{"compound": "4H-SiC", "space_group": "P63mc", "system": "P on Si's site next to interstitial H, 4H polytype, charge +1, spin 1/2, on the hexagonal site of Si, about C3v symmetry, nucleus: Si with 4 C at 1.86 to 1.93 Å, 2.65 Å from the atom with the most spin, mean of 3 alike", "method": "r2SCAN on HSE06 geometries", "remark": "this charge is never the stable one; the isotropic part lacks core polarization", "²⁹Si isotropic hyperfine coupling constant [MHz]": -42.0, "axial component b of the ²⁹Si hyperfine tensor (A∥ = a + 2b) [MHz]": -1.33}
{"compound": "diamond cubic Si", "system": "tellurium-vacancy pair (Te(Si)–V(Si)), charge -1, spin 1/2, about Cs symmetry, nucleus: Si with 3 Si at 2.35 to 2.36 Å and 1 Te at 2.62 Å, 4.52 Å from the atom with the most spin, mean of 2 alike", "method": "r2SCAN on HSE06 geometries", "remark": "the isotropic part lacks core polarization", "²⁹Si isotropic hyperfine coupling constant [MHz]": -15.0, "axial component b of the ²⁹Si hyperfine tensor (A∥ = a + 2b) [MHz]": -3.68}
{"compound": "beta-Si3N4", "system": "arsenic-on-nitrogen substitution, charge -3, spin 1/2, on the N site with 3 Si at a mean 1.74 Å, about C1 symmetry, nucleus: Si with 3 N at 1.86 to 1.88 Å, 2.67 Å from the atom with the most spin", "method": "PBEsol on HSE06 geometries", "remark": "this charge is never the stable one; the isotropic part lacks core polarization", "²⁹Si isotropic hyperfine coupling constant [MHz]": -7.31, "axial component b of the ²⁹Si hyperfine tensor (A∥ = a + 2b) [MHz]": -11.2}
{"compound": "α-quartz SiO2", "space_group": "P3221", "system": "Al on Si's site next to Ge on Si's site, charge 0, spin 1/2, about C1 symmetry, nucleus: Si with 4 O at 1.59 to 1.62 Å, 3.5 Å from the atom with the most spin", "method": "DD-PBE0 on HSE06 geometries", "remark": "HSE06, which gave the structure, may spread the hole too far; the isotropic part lacks core polarization", "²⁹Si isotropic hyperfine coupling constant [MHz]": 1.32, "axial component b of the ²⁹Si hyperfine tensor (A∥ = a + 2b) [MHz]": -0.33}
{"compound": "Si2N2O", "space_group": "Cmc21", "system": "N on O's site, charge +1, spin 1, about Cs symmetry, nucleus: Si with 1 O at 1.62 Å and 3 N at 1.71 to 1.74 Å, 4.17 Å from the atom with the most spin, mean of 2 alike", "method": "PBEsol on HSE06 geometries", "remark": "HSE06, which gave the structure, may spread the hole too far; the isotropic part lacks core polarization", "²⁹Si isotropic hyperfine coupling constant [MHz]": -3.32, "axial component b of the ²⁹Si hyperfine tensor (A∥ = a + 2b) [MHz]": -0.37}